crystal  space group  case  theory  remark  result  observed
Be₄SiP₄  P4̄3m  -  HISS  -  HISS-predicted energy gap 0.25 eV; calculated HISS minimum direct gap minus fundamental gap 0.00 eV  -
Co₂AlGe₂  P3̄m1  -  r2SCAN+rVV10  -  rigidity modulus 87 GPa; Young's modulus (Y) 223 GPa  -
ordered Ba₂AuAs₀.₂₅P₀.₇₅  Pm3̄m  temperature: 600, bands: hse06, carriers: holes, doping: 19  AMSET without the carriers' screening of phonons (r2SCAN's bands fitted to HSE06's, with spin-orbit coupling)  -  hole mobility at 600 K (AMSET) 42 cm2/V·s; second-best-axis μp at 600 K computed with AMSET 42 cm2/V·s; fraction of hole scattering due to polar phonons in the pure crystal at 600 K 93 %; polar optical phonon scattering rate of holes in the pure crystal at 600 K 95.6 per ps; AMSET-calculated mobility at 600 K for a hole concentration of 10¹⁹ cm⁻³ 39 cm2/V·s; hole conductivity σp from AMSET (10¹⁹ holes/cm³, 600 K) 63 S/cm  -
LiC₆  P6/mmm  -  r²SCAN  -  minimum eigenvalue of the electron-phonon resistivity tensor ρe-ph at 300 K 2.32 uOhm cm; ratio of the resistivity along the least conductive direction to that along the most conductive 7.68; phonon-limited resistivity at 77 K from the Ziman formula (r2SCAN) 0.20 uOhm cm; phonon-limited temperature coefficient of resistivity α (r2SCAN, 300 K) 0.675 % per K; Drude momentum relaxation time at T = 300 K calculated with r²SCAN 43.0 fs; ħω_p (r²SCAN) 5.90 eV  plasma energy = 5.5 eV (in the basal plane, optical reflectance)
Ta9Fe21Al10  P4/m  -  r²SCAN  the magnetic order is undecided  maximum on-site magnetic moment 2.82 μB; net magnetization 0.07 T; abs(P(EF)) 100 %; ferromagnetic stabilization energy relative to the lowest competing magnetic order 1 meV per magnetic atom  -
Na2S3  C2/c  -  r2SCAN+rVV10  -  mean refractive index change per unit pressure 48.07 10⁻³ per GPa; max. stress optical coefficient (SOC) 61.7 per TPa; max. AOFM for longitudinal acoustic waves 131.61 10⁻¹⁵ s³/kg; max. Brillouin FOM (n⁷p²/ρv) 4995 10⁻⁹ m² s/kg  -
LiScPt  Cmcm  (001) surface  r2SCAN+rVV10  -  work function 3.16 eV  -
Cd₄PTe₂I  Pmn2₁  -  r2SCAN+rVV10  -  mean atomic volume 33.1 Å³/atom  -
TiFe₃Co₈Si₄  Pm3̄m  -  r²SCAN  -  ρ_calc 7.45 g/cm³; signed distance to the hull of all other phases (positive above) 15 meV/atom; cohesive energy 5.15 eV/atom; DOS(EF) 0.21 per eV per atom  -
CsRb₂GaOS₂  P2₁/c  (110) surface  r²SCAN  -  surface energy per unit area 0.28 J/m²  -
Ag₂BeGeTe₄  I4̄  -  r²SCAN  -  mean atomic volume 28.7 Å³/atom  -
Zn₂Al₂SnAs₄Se  I4̄m2  (001) surface  r²SCAN  -  surface energy per unit area 0.58 J/m²  -